First-principles data

Compound; System; Method; Remark; Harmonic wavenumber of the guest with the glass held still (highest mode) [cm-1]; Harmonic wavenumber of the guest with the glass held still (2nd highest mode) [cm-1]; Harmonic wavenumber of the guest with the glass held still (3rd highest mode) [cm-1]
MgAl2O4 glass; one Ar atom, static, min.-energy site, 1 cell, d(center–nearest atom) = 2.42 Å in pristine glass, min. contact d(Ar···O) = 2.67 Å; r2SCAN+rVV10; "a learned potential made the glass; bonds of the glass change"; 250; 200; 110